low-density a-InGaZnO4 model with ρ = 5.53 g·cm⁻³, Zn atom (with a share of the trapped electrons; neighbours O at 1.94, 1.98 and 2.13 Å; nearest metal In at 2.52 Å; 2.7 Å from the defect) at an O vacancy holding one H (charge -1; as H on metal; the missing O was bonded to 1 In, 2 Ga and 1 Zn; nearest metals Ga at 1.8 Å, In at 2.5 Å, Ga at 2.5 Å, Zn at 2.7 Å and Zn at 2.9 Å) / r²SCAN ΔSCF (remark: not checked against measurements; a learned potential made the glass; it may ionize in a larger cell; metals trap two of the electrons, and in HSE06 such forms are almost never as stable as charge +1; includes a lasting rearrangement of the glass; without the cell's charged background, about 0.2 eV higher per unit of positive charge) / zinc 2p core-level binding energy minus its mean value in the film without defects: -0.45 eV